{"formula": "amorphous SiO₂ film surface with an areal OH density of 4.1/nm²", "case": "pivalic acid adsorbed, cell footprint 1.45 nm²", "xc": "ωB97M-V//r2SCAN+rVV10", "remark": "not checked against measurements; one patch of a glass that a learned potential made; the slab has a lower form", "molecular adsorption energy (negative if bound) [eV]": -1.30}